First-principles data

Hf2Co4Ga3(001) surface [C2/m] (film 7.8 angstroms in thickness) was studied in PBEsol, where its total magnetic moment per atom equals 0.00 μB per atom. molybdenum dioxide [Fm-3m] was studied in LDA, where its total magnetic moment per atom equals 0.00 μB per atom. Co2AlSi [Fm-3m] was studied in HSE06, where its total magnetic moment per atom equals 0.36 μB per atom. Within PBEsol, half-Heusler MnAuSb is found to have a total magnetic moment per atom of 1.52 μB per atom. Within PBEsol, Fe3SnGe(10-11) surface [R-3m] (film 4.2 angstroms in thickness) is found to have a total magnetic moment per atom of 1.21 μB per atom. A sheet of ZrVS2Se2 [P2/m] (1 layer) was studied in r2SCAN+D3(BJ)+SOC, where its total magnetic moment per atom equals 0.18 μB per atom. MnFe4 [I4/mmm] was studied in OFR2, where its total magnetic moment per atom equals 1.93 μB per atom. Tb2BiO2 [I4/mmm] was studied in r2SCAN, where its total magnetic moment per atom equals 2.38 μB per atom.